{"formula": "ScAg2Zn intermetallic", "sg": "No. 225", "xc": "r2SCAN", "computed band gap E_g [eV]": 0.00}
{"formula": "sodium magnesium gallium fluoride NaMgGaF6", "sg": "No. 163", "xc": "HSE06", "computed band gap E_g [eV]": 8.83}
{"formula": "chromium titanium telluride CrTi2Te4", "sg": "No. 12", "xc": "r2SCAN", "computed band gap E_g [eV]": 0.00}
{"formula": "Rb2BeGeBr6", "sg": "No. 146", "xc": "HSE06", "computed band gap E_g [eV]": 3.72}
{"formula": "RbNaB2Br8", "sg": "No. 148", "xc": "HSE06", "computed band gap E_g [eV]": 5.91}
{"formula": "yttrium rhenium oxide Y3ReO7", "sg": "No. 20", "xc": "HSE06", "computed band gap E_g [eV]": 1.84}
{"formula": "silver bismuth fluoride AgBi2F12", "sg": "No. 2", "xc": "HSE06", "computed band gap E_g [eV]": 2.86}
{"formula": "lithium cadmium cobalt fluoride Li2CdCoF6", "sg": "No. 146", "xc": "HSE06", "computed band gap E_g [eV]": 4.34}
{"formula": "AgAuTe2Se2", "sg": "No. 13", "xc": "HSE06", "computed band gap E_g [eV]": 0.00}
{"formula": "sodium americium iodide Na3AmI6", "sg": "No. 5", "xc": "HSE06", "computed band gap E_g [eV]": 1.78}
{"formula": "lithium silver plutonium oxide LiAgPuO4", "sg": "No. 74", "xc": "HSE06", "computed band gap E_g [eV]": 1.78}
{"formula": "thallium tin vanadium chloride TlSnVCl6", "sg": "No. 149", "xc": "HSE06", "computed band gap E_g [eV]": 1.74}
{"formula": "tantalum nickel boride TaNiB2", "sg": "No. 62", "xc": "r2SCAN", "computed band gap E_g [eV]": 0.00}
{"formula": "barium silver hafnium selenide BaAg2HfSe4", "sg": "No. 23", "xc": "r2SCAN+rVV10", "computed band gap E_g [eV]": 1.00}
{"formula": "sodium promethium terbium selenide Na3PmTb2Se6", "sg": "No. 12", "xc": "HSE06", "remark": "4f levels left out", "computed band gap E_g [eV]": 2.57}
{"formula": "Cu2NiSiSe4", "sg": "No. 42", "xc": "HSE06", "computed band gap E_g [eV]": 0.98}
{"formula": "CoRu2Ir3 intermetallic", "sg": "No. 11", "xc": "HSE06", "computed band gap E_g [eV]": 0.00}
{"formula": "TlPu2I6", "sg": "P-31m", "xc": "r2SCAN+rVV10", "computed band gap E_g [eV]": 0.22}
{"formula": "C17H18O3", "sg": "No. 2", "xc": "HSE06", "computed band gap E_g [eV]": 3.45}
{"formula": "C10H7BrN2O2", "sg": "No. 2", "xc": "HSE06", "computed band gap E_g [eV]": 2.24}
{"formula": "manganese vanadium iodide MnVI6", "sg": "No. 12", "xc": "HSE06", "computed band gap E_g [eV]": 0.00}
{"formula": "potassium copper cobalt oxide KCuCo3O8", "sg": "No. 12", "xc": "r2SCAN+U", "computed band gap E_g [eV]": 0.85}
{"formula": "samarium ruthenium oxide Sm6RuO12", "sg": "No. 148", "xc": "HSE06", "remark": "4f levels left out", "computed band gap E_g [eV]": 1.03}
{"formula": "rubidium silver indium arsenide Rb2AgInAs2", "sg": "No. 72", "xc": "r2SCAN+rVV10", "computed band gap E_g [eV]": 0.59}